First-principles data

Crystal, Space group, Method, Remark, Alloy formation enthalpy from the Pmm2 parent compounds Hg3Zn3Se2Te4 and Hg3Cd3Se2Te4 [meV per atom]
orthorhombic Hg6Zn5CdSe4Te8, Fmm2, LDA, doubtful: it includes the strain energy of another functional's geometry, 1.863